Calculated properties

formula	case	theory	remark	result
the aqueous reaction HF + SiF3(SiH2F) → SiH3F + SiF4	undissociated molecules at 1 mol/L in pure water, no explicit solvent	DLPNO-CCSD(T)/CBS//B3LYP-D4 plus ωB97M-V/SMD solvation	checked against only a few measurements; the continuum hydrates HF too weakly	Gibbs free energy of reaction at 25 °C -150.8 kJ/mol
amorphous InGaO_x (In/Ga = 2/1)	O atom (bonded to 2 In and 1 Ga; 3.70 Å from the defect) at an O vacancy holding one H (charge -1; as H on metal; the missing O was bonded to 4 In; nearest metals In at 2.1 Å, In at 2.2 Å, In at 2.3 Å, In at 2.4 Å and Ga at 2.7 Å)	DFT (r2SCAN)	not checked against measurements; a learned potential made the glass; it may ionize in a larger cell; metals trap two of the electrons, and in HSE06 such forms are almost never as stable as charge +1; without the cell's charged background, about 0.2 eV higher per unit of positive charge; with the core hole its sign may differ	O 1s XPS binding energy shift (initial-state approximation) referenced to the mean of all O sites in the defect-free film 0.15 eV; defect-induced initial-state shift in the O 1s binding energy of the same atom 0.17 eV